First-principles data

HfTa5Mo4 in P4/mmm, (110) surface, 6.8 Å film | SevenNet-l3i5 (machine-learned potential) | surface energy per unit area: 2.11 J/m²
Heusler GaNi₂Sc(110), film thickness 6.3 Å | r²SCAN+rVV10 | surface energy per unit area: 1.75 J/m²
Ag₅Ti₂(110) in I4/mmm, film thickness 8.2 Å | DFT (PBEsol) | surface energy per unit area: 1.53 J/m²
MoTi₂Ge₂(101) in P4/mbm, film thickness 12.3 Å | hybrid DFT (HSE06) (remark: doubtful: it includes the strain energy of another functional's geometry) | surface energy per unit area: 2.30 J/m²
ZrCa₂O₄(010) in Pbam, film thickness 9.8 Å | hybrid DFT (HSE06) | surface energy per unit area: 1.15 J/m²
Pb4CdS3Se2 in R3m, (11-20) surface, 6.2 Å film | SevenNet-0 (machine-learned potential) (remark: doubtful: the cell's symmetry or starting geometry may have kept it from a lower structure) | surface energy per unit area: 0.37 J/m²
PdZrGe(001) in Pnma, film thickness 7.7 Å | PET-OMat-S (machine-learned potential) | surface energy per unit area: 1.89 J/m²
Sc₂PBi(112̄0) in P6₃/mmc, film thickness 3.8 Å | PET-OMat-S (machine-learned potential) | surface energy per unit area: 0.77 J/m²
Pb₄GeTe₅(112̄0) in R3̄m, film thickness 4.5 Å | PET-OMAD-S (machine-learned potential) | surface energy per unit area: 0.24 J/m²
Ni₃Te₂Se₄(110) in C2/m, film thickness 10.8 Å | DFT (LDA) (remark: doubtful: it includes the strain energy of another functional's geometry) | surface energy per unit area: 0.95 J/m²
Pd3Ag2Sn in P2/m, (001) surface, 13.9 Å film | DFT (PBEsol) | surface energy per unit area: 1.12 J/m²
InZr₄Sc(010) in Cmmm, film thickness 14.1 Å | r²SCAN+SOC (remark: doubtful: it includes the strain energy of another functional's geometry) | surface energy per unit area: 1.99 J/m²
platinum(IV) oxide (PtO₂) in Pa3̄, (110) surface, film thickness 10.4 Å | MACE-MPA-0 (machine-learned potential) | surface energy per unit area: 1.37 J/m²
PtLa₂Se(112̄0) in R3̄m, film thickness 12.4 Å | BEEF-vdW (remark: doubtful: it includes the strain energy of another functional's geometry) | surface energy per unit area: 0.90 J/m²
trilithium arsenide (Li₃As) in P6₃/mmc, (0001) surface, film thickness 11.7 Å | PET-MAD-S 1.6+D3(BJ) (machine-learned potential) | surface energy per unit area: 0.70 J/m²
Rh₂Ru(001) in I4/mmm, film thickness 22.7 Å | hybrid DFT (HSE06) (remark: doubtful: it includes the strain energy of another functional's geometry) | surface energy per unit area: 2.55 J/m²
AgSr₂O₂Br(112̄0) in R3̄m, film thickness 8.0 Å | hybrid DFT (HSE06) | surface energy per unit area: 0.59 J/m²
GaAl3BAs5 in Imm2, (100) surface, 5.8 Å film | DFT (PBEsol) | surface energy per unit area: 0.83 J/m²
Ca₂N₂S(010) in C2/c, film thickness 3.9 Å | DFT (r2SCAN) | surface energy per unit area: 0.78 J/m²
CdZn4Se3Te2 in Imm2, (010) surface, 4.2 Å film | DFT (PBEsol) | surface energy per unit area: 0.30 J/m²
Ag2GeSTe2 in Cmc21, (100) surface, 6.5 Å film | r²SCAN+SOC (remark: doubtful: it includes the strain energy of another functional's geometry) | surface energy per unit area: 0.14 J/m²
SnPbTe₂(112̄0) in R3m, film thickness 6.6 Å | vdW-DF2 (remark: doubtful: it includes the strain energy of another functional's geometry) | surface energy per unit area: 0.30 J/m²
MoScO₄F(110) in C2/m, film thickness 10.5 Å | DFT (r2SCAN) | surface energy per unit area: 0.59 J/m²
MnP-type nickel monosilicide(001), film thickness 8.3 Å | hybrid DFT (HSE06) (remark: doubtful: it includes the strain energy of another functional's geometry) | surface energy per unit area: 2.05 J/m²
Co₅FeZr₆(010) in Cmmm, film thickness 20.0 Å | PET-OMat-S (machine-learned potential) | surface energy per unit area: 1.45 J/m²
ZnNiY₂(110) in P4/mmm, film thickness 4.8 Å | HISS (remark: doubtful: it includes the strain energy of another functional's geometry) | surface energy per unit area: 1.10 J/m²
NbW4Mo in C2/m, (100) surface, 7.8 Å film | r²SCAN+SOC | surface energy per unit area: 3.72 J/m²
GaAsO4 in C2221, (110) surface, 5.0 Å film | DFT (LDA) (remark: doubtful: it includes the strain energy of another functional's geometry) | surface energy per unit area: 0.47 J/m²
ZnNaKO₂(001) in C2/c, film thickness 4.4 Å | r²SCAN+rVV10 | surface energy per unit area: 0.63 J/m²
IrBa₂O₃(010) in Immm, film thickness 4.0 Å | hybrid DFT (HSE06) (remark: doubtful: it includes the strain energy of another functional's geometry) | surface energy per unit area: 0.74 J/m²
Pd₆Ge₂As(101̄0) in P6̄2m, film thickness 5.9 Å | hybrid DFT (HSE06) (remark: doubtful: it includes the strain energy of another functional's geometry) | surface energy per unit area: 1.38 J/m²
MnK₂H₆(110) in Fm3̄m, film thickness 11.4 Å | PET-OMat-S (machine-learned potential) | surface energy per unit area: 0.16 J/m²